## Bi$_{2}$ZnBa (I4/mmm, #139)
r2SCAN+rVV10 results
mean interband ε2 from 800 to 2500 nm: 7.1

## BaMgAgSn2 (I-4m2)
r²SCAN results
mean interband ε2 from 800 to 2500 nm: 14

## InCoZr (P$\bar{6}$2m, #189)
r²SCAN results
mean interband ε2 from 800 to 2500 nm: 24

## Bi$_{3}$Y$_{4}$As (Cmmm, #65)
r2SCAN+rVV10 results
mean interband ε2 from 800 to 2500 nm: 9.2